{"compound": "Ni3Sn-type Mg₃Cd", "method": "r²SCAN", "electron-phonon resistivity at 300 K along the direction of highest conductivity [μΩ·cm]": 6.29}